Computed values

Task: estimate the DFT (r2SCAN) result for AuSe2 (space group P63/mmc, #194).
Answer: V/N 24.5 A^3/atom

Q: What does DFT-PBEsol give for GdOF (gadolinium oxyfluoride) (space group P4/nmm, #129)?
A: The lowest Γ-point phonon frequency excluding acoustic modes (imaginary reported as negative) is 88.62 1/cm.

Q: What does r2SCAN+SOC give for Au4Ru4Mo3Ta (space group Imm2, #44)?
A: The calculated VBM–CBM gap is 0.00 eV.

Task: estimate the rev-vdW-DF2 result for HgCaI2 (space group R-3m, #166).
Answer: ΔHf -1.46 eV/atom

Q: What does DFT-PBEsol give for Na2GeSeTe (space group P21/m, #11)?
A: The Hill-averaged shear modulus GH is 8.29 GPa, the Young's modulus E in the Hill approximation is 21.87 GPa, the polycrystalline Poisson's ratio ν (Hill average) is 0.318, the longitudinal acoustic velocity (polycrystalline average) is 2.878 km/s and the polycrystalline shear wave velocity is 1.487 km/s.

Task: estimate the DFT (r2SCAN) result for Ni7Co (space group Fm-3m, #225).
Answer: mass density 9.211 g/cc, nearest-neighbor distance averaged over all atoms 2.465 Å, a-axis lattice constant 6.971 Å and average Ni-site bond length (12 nearest neighbors) 2.465 Å

Q: What does PET-MAD-S 1.6+D3(BJ) (machine-learned potential) give for ZnHg3SeTe3 (space group Pmm2, #25)?
A: The ΔHf is -0.30 eV/atom.

Task: estimate the DD-RSH-CAM result for Y4Te3Se2S2 (space group C2, #5).
Answer: calculated VBM–CBM gap 2.33 eV